DFT results

crystal	functional	remark	migration barrier of the interstitial N [eV]
N diffusion in bulk hcp Ru	PBEsol	the same calculation in r2SCAN missed its lab check	1.06